4H-SiC (P63mc), +3% biaxial strain in the (10-10) plane, other dimensions held by PBEsol => strain energy 31.04 meV per atom, mean biaxial stress (tension positive) 15.37 GPa
fcc aluminum, -3.6% uniaxial strain along [111], other dimensions held by r2SCAN (remark: doubtful: the k-mesh, or the interpolation on it, may be too coarse) => strain energy 12.21 meV per atom, uniaxial stress (+ tensile, − compressive) -7.625 GPa
Cu$_4$SO$_3$ (I-42m, No. 121) by HSE06 => ΔE$_f$ -0.2 eV per atom
Au$_2$CrO$_2$ (P-3m1, No. 164), on the lattice of Ag2CrO2 by HSE06 => calculated E$_g$ 0.0 eV